At the ωB97X-D3(BJ) level, an intermediate species in the vapor-phase ligand exchange of TaBr5 with TiCl4 producing TaBr4Cl and TiBrCl3 (spin singlet, original and newly formed bonds coexisting) shows a length of the Ta–Br bond that is cleaved in the reaction of 2.59 Å, a bond order (Mayer) of the Ta–Br bond broken on going from reactants to products of 0.71, a length of the Ti–Cl bond that is cleaved in the reaction of 2.55 Å, a bond order (Mayer) of the Ti–Cl bond broken on going from reactants to products of 0.49, a distance between the Ta and Cl atoms that become bonded in the reaction of 2.45 Å and a Ta–Cl Mayer BO (bond made in the reaction) of 0.73.